Simulation summary

Calculations on a neutral Hf vacancy (site 1 of 2) in Hf2ZrN2 in R3m, no. 160 (35 atoms per supercell) with DFT-HSE06 (remark: doubtful: the average over energy may be far from the value at the Fermi level itself, and can even change the other way) yield a DOS within ~0.4 eV of EF of 0.401 states/eV per atom.
Calculations on a neutral Y vacancy in YRh4Ga2Al in R-3m, no. 166 (32 atoms per supercell) with r2SCAN+SOC yield a DOS within ~0.4 eV of EF of 0.244 states/eV per atom.